Formula & Symmetry & Case & Functional & Result \\
\hline
Mg2Ni3As & P63/mmc & - & PET-OMat-S (machine-learned potential) & V/N 13.8 Å³ per atom \\
VGeO4 & No. 109 & - & GGA-PBEsol & V/N 9.6 Å³ per atom \\
PoGa2Se4 & I4/m & (100) surface, 11.3 Å film & TASK & electron affinity χ 4.24 eV \\
Sc3SiSe2 & No. 15 & (010)-oriented surface, 5.7 Å slab & HSE06 & calculated energy band gap 0.00 eV \\